Computed values

1. wurtzite AlN, Na_Al, charge +1, spin 3/2, about C3v symmetry, nucleus: Al with 4 N at 1.87 to 1.91 Å, 1.91 Å from the atom with the most spin, mean of 3 alike: DD-PBE0 on HSE06 geometries (remark: the isotropic part lacks core polarization) ²⁷Al Fermi contact coupling A_iso -7.81 MHz, ²⁷Al anisotropic hyperfine constant b (A∥ = a + 2b) 0.40 MHz
2. alpha-Al2O3 in R-3c, nearest-neighbor Hf_Al–Hf_Al pair, charge +1, spin 1/2, about D3 symmetry, nucleus: Al with 6 O at 1.84 to 1.97 Å, 3.27 Å from the atom with the most spin, mean of 6 alike: r²SCAN on HSE06 geometries (remark: the isotropic part lacks core polarization) ²⁷Al Fermi contact coupling A_iso 0.61 MHz, ²⁷Al anisotropic hyperfine constant b (A∥ = a + 2b) 0.29 MHz
3. A-type La2O3, nearest-neighbor O_i–Al_La pair, charge +1, spin 1/2, about C1 symmetry, nucleus: Al with 4 O at 1.80 to 1.84 Å, part of the defect, 2.33 Å from the atom with the most spin: DD-PBE0 on HSE06 geometries (remark: the isotropic part lacks core polarization) ²⁷Al Fermi contact coupling A_iso -10.7 MHz, ²⁷Al anisotropic hyperfine constant b (A∥ = a + 2b) 0.50 MHz